Calculated properties

| crystal | symmetry | case | method | result |
|---|---|---|---|---|
| Ti₂C | Fd3̄m | neutral carbon vacancy, simulation box of 24 atoms | PBEsol | N(E) within ~0.4 eV of EF 0.727 states/eV per atom |
| Mg₁₄NiSn | Amm2 | neutral interstitial tin, simulation box of 32 atoms | WC | N(E) within ~0.4 eV of EF 0.402 states/eV per atom |
| TiMo₄ (0001) | R3̄m | 4.5 Å thick film | r²SCAN | vacuum work function 3.69 eV |
| Sc₃RhZn₈ | Cm | - | LDA | N(E) within ~0.4 eV of EF 0.540 states/eV per atom |